Calculations on an unsupported 0.95-nm-thick nanosheet with (111) faces, made of Ag in Fm-3m (4 ML, T = 300 K, I ∥ [10-1]) with PBEsol on rescaled r2SCAN geometries (remark: not checked against measurements) yield a ballistic conductance per unit width at E − E_F = -0.2 eV of 11.3 G₀/nm, a ballistic conductance per unit width at E − E_F = -0.1 eV of 11.6 G₀/nm, a ballistic conductance per unit width at E − E_F = +0.1 eV of 11.5 G₀/nm and a ballistic conductance per unit width at E − E_F = +0.2 eV of 11.6 G₀/nm.
Calculations on a free-standing 3.05 nm thick (110) film of Nb in Im-3m (13 atomic layers, 300 K, current along [001]) with PBEsol + non-self-consistent spin-orbit coupling on rescaled r2SCAN geometries (remark: not checked against measurements) yield a ballistic conductance per unit width at E − E_F = -0.2 eV of 74.8 G₀/nm, a ballistic conductance per unit width at E − E_F = -0.1 eV of 73.6 G₀/nm, a ballistic conductance per unit width at E − E_F = +0.1 eV of 64.2 G₀/nm and a ballistic conductance per unit width at E − E_F = +0.2 eV of 58.5 G₀/nm.
With PBEsol on rescaled r2SCAN geometries, we obtain for an unsupported 0.92-nm-thick nanosheet with (111) faces, made of AlTi in P4/mmm (4 atomic layers thick, transport along [11-2] at 300 K, indices refer to the four-atom unit cell) (remark: not checked against measurements; functionals differ widely on its moments) a G_ball/W of 6.55 G₀/nm, a ballistic conductance normalised to cross-sectional area of 0.552 ×10¹⁵ S/m², a ballistic conductance per area normalized to the bulk value of 0.657, an electrical conductivity normalized to the bulk value for the same constant relaxation time of 0.388 and a majority-spin fraction of the ballistic conductance of 51 %.
Calculations on an unsupported 1.78-nm-thick nanosheet with (111) faces, made of Ir in Fm-3m (8 layers of atoms, upper face decorated with ordered oxygen adatoms (7.8 nm⁻²), J ∥ [10-1], T = 300 K) with PBEsol + non-self-consistent spin-orbit coupling on rescaled r2SCAN geometries (remark: not checked against measurements) yield a ballistic conductance per unit width at E − E_F = -0.2 eV of 29.9 G₀/nm, a ballistic conductance per unit width at E − E_F = -0.1 eV of 29.4 G₀/nm, a ballistic conductance per unit width at E − E_F = +0.1 eV of 28.6 G₀/nm and a ballistic conductance per unit width at E − E_F = +0.2 eV of 28.5 G₀/nm.